According to DFT (r2SCAN), a beryllium dopant on a zirconium site in baddeleyite (ZrO2) (charge -2, C1 symmetry) has an average distance between the defect Be atom and 3 neighboring O atoms of 1.551 Å and a net spin magnetic moment of 0 Bohr magnetons.